DFT results

compound & symmetry & method & energy of formation [eV/atom] \\
\hline
Sc3InS6 & C2 & r²SCAN & -1.81 \\